Calculated properties

transition-state theory on HSE06-D3(BJ)//r2SCAN+rVV10 predicts that tetrakis(ethylmethylamido)hafnium adsorbed on a full inhibitor layer of butanal (bound by butanal → C4H8O*; 0.9 per nm²) on amorphous Si3N4 with 4.3 NH2 and 4.3 NH per nm² (1.16 nm² cell) (remark: not checked against measurements; crowded by its periodic images; one patch of a glass that a learned potential made; the slab has a lower form; with estimated vibrations) has a k_B T² d ln k_des/dT for molecular desorption at 250 °C of 1.31 eV, a 150 °C rate constant for desorption as the intact molecule, as log10(k/s⁻¹) of 4.8, a 250 °C rate constant for desorption as the intact molecule, as log10(k/s⁻¹) of 7.8 and a 350 °C rate constant for desorption as the intact molecule, as log10(k/s⁻¹) of 9.8.

transition-state theory on optB88-vdW//r2SCAN+rVV10 predicts that MoO2Cl2 adsorbed on a full inhibitor layer of 3-hexyne (bound by hexyne → C6H9* + ½ H2; 3.4 per nm²), less one molecule per cell, on clean W(110) surface (A = 1.48 nm² per cell) (remark: not checked against measurements; with estimated vibrations) has a k_B T² d ln k_des/dT for molecular desorption at 400 °C of 4.18 eV, a 250 °C rate constant for desorption as the intact molecule, as log10(k/s⁻¹) of -22.3, a 400 °C rate constant for desorption as the intact molecule, as log10(k/s⁻¹) of -13.3 and a 550 °C rate constant for desorption as the intact molecule, as log10(k/s⁻¹) of -7.6.

transition-state theory on rev-vdW-DF2//r2SCAN+rVV10 gives HfCl4 adsorbed on θ-TaN(0001), with a full layer of NH in the places of the next N (A = 0.89 nm² per cell) (remark: not checked against measurements; its electronic state is in doubt) a k_B T² d ln k_des/dT for molecular desorption at 250 °C of 1.06 eV, a 150 °C rate constant for desorption as the intact molecule, as log10(k/s⁻¹) of 4.9, a 250 °C rate constant for desorption as the intact molecule, as log10(k/s⁻¹) of 7.4, a 350 °C rate constant for desorption as the intact molecule, as log10(k/s⁻¹) of 9.0 and a 450 °C rate constant for desorption as the intact molecule, as log10(k/s⁻¹) of 10.1.

transition-state theory on rev-vdW-DF2//r2SCAN+rVV10 predicts that 1,2-ethanedithiol adsorbed on methylated amorphous SiO2 (a model of SiOCH), with 2.8 Si-CH3 and 1.4 OH per nm² (1.45 nm² cell) (remark: not checked against measurements; one patch of a glass that a learned potential made; the slab may have a lower form) has a k_B T² d ln k_des/dT for molecular desorption at 250 °C of 0.66 eV, a 150 °C rate constant for desorption as the intact molecule, as log10(k/s⁻¹) of 8.5, a 250 °C rate constant for desorption as the intact molecule, as log10(k/s⁻¹) of 10.0, a 350 °C rate constant for desorption as the intact molecule, as log10(k/s⁻¹) of 11.0 and a 450 °C rate constant for desorption as the intact molecule, as log10(k/s⁻¹) of 11.7.

transition-state theory on rev-vdW-DF2//r2SCAN+rVV10 predicts that H2O adsorbed on a full inhibitor layer of 3-hexyne (bound by hexyne + H* → C6H11*; 2.7 per nm²) on non-crystalline TiO₂ with 4.1 surface OH groups per square nanometer (A = 1.46 nm² per cell) (remark: r2SCAN+rVV10 missed its lab check on layers' densities and losses; one patch of a glass that a learned potential made) has a k_B T² d ln k_des/dT for molecular desorption at 250 °C of 0.63 eV, a 150 °C rate constant for desorption as the intact molecule, as log10(k/s⁻¹) of 8.7, a 250 °C rate constant for desorption as the intact molecule, as log10(k/s⁻¹) of 10.2, a 350 °C rate constant for desorption as the intact molecule, as log10(k/s⁻¹) of 11.1 and a 450 °C rate constant for desorption as the intact molecule, as log10(k/s⁻¹) of 11.8.

transition-state theory on optB88-vdW//r2SCAN+rVV10 gives TiCl4 adsorbed on clean Mo(110) surface (A = 1.12 nm² per cell) (remark: not checked against measurements; the adsorbed molecule has a nearly broken bond) a k_B T² d ln k_des/dT for molecular desorption at 250 °C of 3.46 eV, a 150 °C rate constant for desorption as the intact molecule, as log10(k/s⁻¹) of -24.7, a 250 °C rate constant for desorption as the intact molecule, as log10(k/s⁻¹) of -16.8, a 350 °C rate constant for desorption as the intact molecule, as log10(k/s⁻¹) of -11.4 and a 450 °C rate constant for desorption as the intact molecule, as log10(k/s⁻¹) of -7.6.

transition-state theory on optB88-vdW//r2SCAN+rVV10 gives dichlorobis(cyclopentadienyl)hafnium adsorbed on a full inhibitor layer of acetylacetone (enol) (bound by Hacac → C5H7O2* + ½ H2; 2.7 per nm²) on clean Cu(111) surface (A = 1.48 nm² per cell) (remark: not checked against measurements; the inhibitors move aside, over an unknown barrier; with estimated vibrations) a k_B T² d ln k_des/dT for molecular desorption at 250 °C of 0.92 eV, a 150 °C rate constant for desorption as the intact molecule, as log10(k/s⁻¹) of 6.7, a 250 °C rate constant for desorption as the intact molecule, as log10(k/s⁻¹) of 8.8 and a 350 °C rate constant for desorption as the intact molecule, as log10(k/s⁻¹) of 10.2.

transition-state theory on HSE06-D3(BJ)//r2SCAN+rVV10 gives imidazole adsorbed on non-crystalline Al₂O₃ with 7.2 surface OH groups per square nanometer (A = 1.11 nm² per cell) (remark: not checked against measurements; one patch of a glass that a learned potential made; the slab has a lower form) a k_B T² d ln k_des/dT for molecular desorption at 250 °C of 1.39 eV, a 150 °C rate constant for desorption as the intact molecule, as log10(k/s⁻¹) of 0.8, a 250 °C rate constant for desorption as the intact molecule, as log10(k/s⁻¹) of 3.9, a 350 °C rate constant for desorption as the intact molecule, as log10(k/s⁻¹) of 6.1 and a 450 °C rate constant for desorption as the intact molecule, as log10(k/s⁻¹) of 7.6.

transition-state theory on r2SCAN+rVV10 predicts that bis(cyclopentadienyl)dihydridomolybdenum adsorbed on clean TiN(100) (A = 1.16 nm² per cell) (remark: not checked against measurements; crowded by its periodic images; the adsorbed molecule has a nearly broken bond) has a k_B T² d ln k_des/dT for molecular desorption at 250 °C of 2.17 eV, a log10(A_des / s⁻¹) for molecular desorption at 250 °C of 18.0, a 150 °C rate constant for desorption as the intact molecule, as log10(k/s⁻¹) of -7.9, a 250 °C rate constant for desorption as the intact molecule, as log10(k/s⁻¹) of -2.9, a 350 °C rate constant for desorption as the intact molecule, as log10(k/s⁻¹) of 0.4 and a 450 °C rate constant for desorption as the intact molecule, as log10(k/s⁻¹) of 2.8.

transition-state theory on ωB97M-V//r2SCAN+rVV10 gives tetrakis(dimethylamido)hafnium adsorbed on a full inhibitor layer of bis(dimethylamino)dimethylsilane (bound by SiMe2(NMe2)2 + H* → SiC4H12N* + C2H7N; 3.1 per nm²), less one molecule per cell, on amorphous Ta2O5 with 4.7 OH per nm² (1.27 nm² cell) (remark: not checked against measurements; one patch of a glass that a learned potential made; the slab has a lower form; with estimated vibrations) a k_B T² d ln k_des/dT for molecular desorption at 250 °C of 0.92 eV, a 150 °C rate constant for desorption as the intact molecule, as log10(k/s⁻¹) of 8.1, a 250 °C rate constant for desorption as the intact molecule, as log10(k/s⁻¹) of 10.2 and a 350 °C rate constant for desorption as the intact molecule, as log10(k/s⁻¹) of 11.6.

transition-state theory on rev-vdW-DF2//r2SCAN+rVV10 predicts that methylsilane adsorbed on clean (100) surface of Si₀.₅Ge₀.₅ with p(2×2) ordering of buckled dimers (A = 1.22 nm² per cell) (remark: not checked against measurements; one random arrangement of the alloy) has a k_B T² d ln k_des/dT for molecular desorption at 250 °C of 0.41 eV, a 150 °C rate constant for desorption as the intact molecule, as log10(k/s⁻¹) of 10.8, a 250 °C rate constant for desorption as the intact molecule, as log10(k/s⁻¹) of 11.8, a 350 °C rate constant for desorption as the intact molecule, as log10(k/s⁻¹) of 12.4 and a 450 °C rate constant for desorption as the intact molecule, as log10(k/s⁻¹) of 12.8.

transition-state theory on rev-vdW-DF2//r2SCAN+rVV10 predicts that pentakis(dimethylamido)tantalum adsorbed on a full inhibitor layer of acetylacetone (enol) (bound by Hacac → C5H7O2* + ½ H2; 2.5 per nm²) on clean Ru(0001) surface (A = 1.57 nm² per cell) (remark: not checked against measurements; with estimated vibrations) has a k_B T² d ln k_des/dT for molecular desorption at 250 °C of 0.79 eV, a 150 °C rate constant for desorption as the intact molecule, as log10(k/s⁻¹) of 10.2 and a 250 °C rate constant for desorption as the intact molecule, as log10(k/s⁻¹) of 12.0.